Crystal  Symmetry  System  experiment  Functional  Remark  Result
ZnO  I4/m  -  ZnO (wurtzite, P63mc): formation enthalpy = -350.5 kJ/mol (298.15 K)  SevenNet-0 (machine-learned potential)  -  heat of formation -1.4 eV atom⁻¹
Ni2MoSi3  R3m  -  -  DFT (PBEsol)  -  bulk modulus B 183 GPa
Fe2CuS3  Pnma  -  -  DFT (PBEsol)  doubtful: the run may have ended in a false, metastable or unconverged electronic or spin state  mean density of states in a window of roughly ±0.4 eV centred on E_F 0.692 states/eV per atom
NpAs  Fm-3m  (0 0 1)-oriented surface, t_film = 5.7 Å  -  optPBE-vdW  -  magnetic moment 2.0 μB/atom